DFT results

crystal & system & theory & remark & smallest-magnitude ¹¹B A-tensor principal component [MHz] & intermediate-magnitude principal value of the ¹¹B hyperfine tensor [MHz] & largest-magnitude principal value of the ¹¹B hyperfine tensor [MHz] & core-polarization contribution to the ¹¹B isotropic hyperfine coupling constant [MHz] \\
\hline
hexagonal boron nitride & B monovacancy, at the measured lattice, charge -2, spin 1/2, about Cs symmetry, nucleus: B with 3 N at 1.39 to 1.47 Å, 1.39 Å from the atom with the most spin, mean of 2 alike & HSE06 & in a test radical the isotropic part was over 25% off the all-electron value & -1.16 & -9.36 & -13.2 & 1.69 \\